Simulation summary

Compound, Case, Theory, Remark, I_IR per cell (E ⊥ surface) [km/mol]
α-cristobalite SiO2(101) surface with 4.9 single silanol groups per nm², "band of the antisymmetric Si-O stretch of O bonded to two Si (one mode per cell) at the reacting site before the step O-SiMe3* + Al2Me6 → O-Al2Me5* + SiMe4 (earlier: SiMe3(NMe2) binds at O-H and loses NMe2 as HNMe2), cell covering 1.6 square nanometres", PBEsol, not checked against measurements, 360